DFT results

compound & space group & theory & average DOS within approximately ±0.2 eV of the Fermi level [states/eV per atom] & average electron speed at the Fermi level [10⁵ m/s] \\
\hline
Al1 Ir1 Sc2 & P4/mmm & r2SCAN+rVV10 & 0.457 & 5.038 \\